We ran PBEsol on Fr2CuF5 in P4/mmm and found that its calculated energy gap is 0.00 eV.
We ran BLYP on BrCaO6Rh in P312, No. 149 (+1.2% equibiaxial strain in (0001)) (remark: doubtful: the gap is so narrow that the bands may be crossed or inverted) and found that its calculated energy gap is 0.12 eV.
When FeS in P6_3/mmc, No. 194 is calculated with HSEsol (remark: doubtful: a missing or small moment may come from starting with too little spin, or none), the calculated energy gap is 0.65 eV. When FeS (phase not stated) is measured, the band gap is 0.1 eV.
We ran HSEsol on Al2As2In3Sb3 in Cm, No. 8 and found that its calculated energy gap is 0.72 eV.